| Crystal | Space group | Case | Functional | Remark | Result |
|---|---|---|---|---|---|
| Ba₂Ca₂As₂O | I4/mmm, No. 139 | - | MACE-MPA-0 (machine-learned potential) | without LO-TO splitting | highest phonon wavenumber at q = 0 (without LO–TO splitting) 305 cm-1 |
| PbGe6Se3Te4 | R3m | - | TM | - | conduction-band effective mass 0.35 m_e |
| Lu₆O₃N₂ | C2/m, No. 12 | +1.5% equibiaxial strain in (100) | PET-MAD-S 1.6 (machine-learned potential) | - | strain energy per atom 6.170 meV atom⁻¹; mean in-plane stress σ_∥ (positive = tensile) 4.415 GPa |
| CdSnSTe | P2/m | - | PET-OMAD-S (machine-learned potential) | - | lowest optical phonon frequency at Γ (imaginary shown as negative) 15.12 cm-1 |